Simulation summary

We ran rev-vdW-DF2 on an antiparallel bilayer of WGe2N4 in AbBcBbA AcCbCcA stacking (sites lettered from the bottom, anions in capitals) (remark: not checked against measurements) and found that its stacking energy relative to AbBcBbA BaAcAaB is 82.38 meV per unit cell and its vertical separation between the closest atomic planes of neighboring layers is 3.445 Å. When an antiparallel bilayer of MoGe2N4 in AbBcBbA AcCbCcA stacking (sites lettered from the bottom, anions in capitals) is calculated with HSE06-D3(BJ) on r²SCAN+rVV10 geometries (remark: not checked against measurements; sensitive to the layer spacing, which this method didn't relax), the stacking energy relative to AbBcBbA BaAcAaB is 130.12 meV per unit cell. When a bilayer of WSiGeN4 (N-Ge-N-W-N-Si-N from the bottom) on MoSi2N4 in AbBcBbA AcCbCcA stacking (sites lettered from the bottom, anions in capitals, strained to a common lattice) is calculated with DFT (LDA) (remark: not checked against measurements), the stacking energy relative to AbBcBbA BaAcAaB is 62.98 meV per unit cell, the vertical separation between the closest atomic planes of neighboring layers is 3.551 Å and the change in electrostatic potential from the bottom vacuum to the top vacuum is 533.3 mV. When a bilayer of WSiGeN4 (N-Ge-N-W-N-Si-N from the bottom) on WSi2N4 in AbBcBbA AcCbCcA stacking (sites lettered from the bottom, anions in capitals, strained to a common lattice) is calculated with DFT (LDA) (remark: not checked against measurements), the stacking energy relative to AbBcBbA BaAcAaB is 63.74 meV per unit cell, the vertical separation between the closest atomic planes of neighboring layers is 3.554 Å and the change in electrostatic potential from the bottom vacuum to the top vacuum is 527.6 mV.